When the reaction IrCl3* → IrCl2* + Cl* on Ir(111) precovered with 7.8 Si per nm² (1.03 nm² cell) is calculated with rev-vdW-DF2 (remark: the surface itself rearranges), the breaking Ir-Cl bond distance at the TS is 2.89 Å, the absolute value of the transition-state imaginary frequency, frozen slab is 102 1/cm, the net Bader charge of the adsorbate at the transition state is -2.07 e and the ZPE correction to Ea,fwd is -0.01 eV.